DFT results

When the reaction Ir(hfac)(CO)2* → Ir(CF3C(O)CC(CF3)O)(CO)2* + H* on Ir(211) precovered with 5.5 H per nm² (1.82 nm² cell, hfac: hexafluoroacetylacetonate) is calculated with harmonic transition-state theory on r2SCAN+rVV10//rev-vdW-DF2 (remark: the same calculation in rev-vdW-DF2 missed its lab check on clean surfaces' barriers; may be too fast, as any rise to the separated fragments isn't counted), the log10(kf/s⁻¹) at 200 °C is 0.0, the log10(kf/s⁻¹) at 300 °C is 2.3, the log10(kf/s⁻¹) at 400 °C is 3.9 and the log10 of the reactive sticking probability at 300 °C, assuming no blocking by the layer is 0.0.

When an adsorbed Sb5 cluster on the basal plane of monolayer 1T-SnS2 (lowest heaped or upright form) is calculated with r2SCAN+rVV10, the minimum Sb–Sb distance within the cluster is 2.82 Å, the nearest-neighbour distance to surface S is 2.53 Å, the Bader charge transfer from the cluster to the support (positive when the cluster loses electrons) is 0.69 e, the Σm_Hirshfeld over the cluster atoms (spin only) is 0.0 μB and the cluster–support adhesion energy, E_adh (gas-phase cluster fixed in the adsorbed geometry as reference, positive for binding) is 1.19 eV.

We ran transition-state theory on ωB97M-V//PBE0-D3(BJ) with Lindemann falloff on the gas-phase reaction CH3CH2N(CH3)CH3 → HN(CH3)2 + C2H4 (remark: this method missed its lab check on main-group rates) and found that its log10 of the first-order rate constant in s⁻¹ at 300 °C under 100 Pa of N2 is -11.5.

We ran r2SCAN on r2SCAN+rVV10 geometries on the reaction Si-O + NH3 → Si-NH2 + H-O of one molecule with one Si-O bond in amorphous SiOₓ with x = 1.5 (modelled as Si44O66) (at one 1.64 Å bond picked for a low transition state, with the attacked Si bonded to 3 O and 1 Si, and the leaving O to 2 Si at an angle of 141° to the bond) (remark: the same calculation in r2SCAN+rVV10 missed its lab check on reaction energies; the glass is a bond-switching model) and found that its ΔEr with respect to the isolated gas molecule and the empty glass host (exothermic if < 0) is 0.62 eV.

When Pb on Al's site in MgAl2O4 spinel (Fd-3m) is calculated with DFT-HSE06 (remark: a charge may not be stable; a further charge may be stable; this method missed its lab check), the lowest stable charge state is -2 e.

We ran harmonic transition-state theory on RPBE//rev-vdW-DF2 on the reaction Ni(CH2CHCH2)* + H* → Ni* + CH3CHCH2* on Al-terminated NiAl(100) and found that its log10 of the reverse reaction rate per site in s⁻¹ at unit coverages and 300 °C is 2.3.

We ran one-shot HSE06 on r2SCAN+rVV10 orbitals and geometries on a free-standing (001) film of 6 cation layers cut from polar orthorhombic (Pca21) Hf0.5Zr0.5O2 (polar axis c, Hf and Zr in alternate planes, 1×2 cell, with 2 × (OH⁻ added on the positive face and H⁺ added on the negative face), doped with 2 Nd for Hf and 1 O vacancy per 53 Å² cell, dopants in the outermost cation layer at the polarization's positive face) (remark: not checked against measurements; includes a lasting rearrangement of the host) and found that its Nd solution energy with hexagonal Nd2O3 as source and monoclinic HfO2 as sink is -0.608 eV per Nd.

When C on O's site next to Ta on Hf's site in HfO2 (Pca21) (charge 0, spin 1/2, on the O site with 3 Hf at a mean 2.10 Å, about C1 symmetry, nucleus: Ta with 1 C at 1.96 Å and 6 O at 2.04 to 2.25 Å, part of the defect, 1.96 Å from the atom with the most spin) is calculated with PBEsol on HSE06 geometries (remark: transition-metal guests' couplings missed their lab check; this charge is never the stable one; much of the isotropic part may be the PAW potential's error; the PAW potential made test molecules' isotropic parts too large; the electron may be partly the host's own; the orbital term is left out, and may be large; the isotropic part lacks core polarization), the isotropic hyperfine coupling constant of ¹⁸¹Ta is -43.2 MHz.

When gas-phase ligand exchange between TaCl5 and GeH4 to form TaHCl4 and GeH3Cl is calculated with ωB97X-D3(BJ), the S(TS) − S(separated reactants) at 298 K and 1 bar on the singlet spin surface is -136.6 J/(mol K) and the zero-point energy of the singlet transition state relative to the separated reactants is 6.3 kJ/mol.

We ran rev-vdW-DF2 on Rh(C2H4)2Cp adsorbed on Rh(211) precovered with 7.9 NH per nm² (1.78 nm² cell) (remark: this method missed its lab check on clean surfaces; it binds differently on the clean surface) and found that its change in adsorbate binding energy from the clean surface (positive = weakened, negative = strengthened) is 2.11 eV.

We ran TASK on r2SCAN geometries on tantalum-doped P6₃mc ZnO with 1.39% substitution on the zinc sublattice (5.9×10²⁰ dopant atoms/cm³) (periodic array of neutral dopants, at the undoped r2SCAN lattice, site symmetry 3m, no spin-orbit coupling) (remark: the same calculation in HSE06 missed its lab check; another form is close in energy, and other methods may prefer it) and found that its calculated electron-induced band gap change in the pristine host (jellium model, equal carrier density) is -0.029 eV, its upward shift of the absorption onset energy (pristine host, same electron density, uniform neutralising background) is 0.857 eV, its optical mass of the pristine host at the same free-electron density with compensating jellium is 0.397 mₑ and its Drude plasma frequency of the pristine host with the same electron concentration and a uniform compensating background is 1.43 eV.

We ran DFT-r2SCAN on Ti on Si's site in a stack of amorphous HfO2 and amorphous SiO2 between TiN(001) electrodes with 1.7 more O per nm² (2.8 Å from the electrode's outer plane at interface 2 (with the amorphous SiO2), at a site bonded to 4 O, 8.6×10¹³ per cm²) (remark: one site in one model; not checked against measurements) and found that its formation energy at the electrode's Fermi level (against hcp Ti and Si) is -0.64 eV.